| Formula | Case | Theory | Remark | Depth of the lowest point of the F trajectory below the topmost target atom (negative above it) [Å] | Distance of closest approach between the projectile and any Cu atom [Å] |
|---|---|---|---|---|---|
| pristine Cu(111) | one impact of a neutral 5 eV F atom, normally incident on a substrate at 0 K, aimed 0.1 Å off the outermost copper atom, along a line 0.10 Å from top-layer copper and 1.36 Å from copper 2.1 Å beneath the top | r²SCAN molecular dynamics | one trajectory, not a mean | -1.26 | 1.29 |